{"formula": "beta-divanadium nitride", "sg": "P-31m", "case": "isolated Pd solute atom", "xc": "PBEsol", "enthalpy of solution of Pd substituting for V [eV]": 2.35, "V-site substitutional solution enthalpy of Pd at solute saturation [eV]": 2.52, "ΔV per Pd-for-V substitution [Å3]": 3.5}